rev-vdW-DF2 predicts that the Ag₂HgSiTe₄(100) surface [I4̄2m, No. 121] (film thickness 12.6 Å) has an ionization potential (IP) of 5.37 eV.

r²SCAN gives the Na₄MgTe₂Cl₂(100) surface [I4/mmm, No. 139] (film thickness 11.8 Å) an ionization potential (IP) of 4.49 eV.